DFT results

gaseous WO(OH)3Cl by ωB97X-D3(BJ) -> net dipole moment 3.22 D
gaseous Ga(SiHClF)F2 by ωB97X-D3(BJ) -> net dipole moment 2.68 D
gaseous Y(C11H21Si2)3 (C11H21Si2 has SMILES C[Si](C)(C)c1cc[c-]([Si](C)(C)C)c1), from the crystal with space group P21/c, 4 formula units per primitive cell by rev-vdW-DF2 -> permanent electric dipole moment (μ) 0.04 D, mean Y–C bond distance 2.708 Å
gaseous IrH(CH2CHCH2)I(CO)2 by ωB97X-D3(BJ) -> net dipole moment 4.99 D
gaseous Si(OH)3(CH2CH3) by ωB97X-D3(BJ) -> net dipole moment 1.43 D
gaseous Ru(cyclo[CHCHCHCHN])(Si(OH)3) by ωB97X-D3(BJ) -> net dipole moment 1.39 D
gaseous Ru(vtms)(CO)4, name: tetracarbonyl(vinyltrimethylsilane)ruthenium by ωB97M-V without VV10//ωB97X-D3(BJ) -> net dipole moment 0.94 D
gaseous Re(C7H11)(CO)3 (C7H11 has SMILES C=C(C)[CH-]C(=C)C), from the crystal with space group P21/m, 2 formula units per primitive cell, hypothetical packing copied from the Mn analogue by rev-vdW-DF2 -> permanent electric dipole moment (μ) 5.06 D, lowest ω_harm 49 cm^-1, mean Re–C bond distance 2.175 Å